Formula  System  Method  Remark  Electron affinity (from the bulk band edge, mean of both faces) [eV]
substrate-free HfO₂ film 8 cation layers thick, cut parallel to the (110) plane of the monoclinic P21/c crystal  bare  HSE06 on r²SCAN+rVV10 geometries  not checked against measurements; the k-mesh can miss a band edge  1.20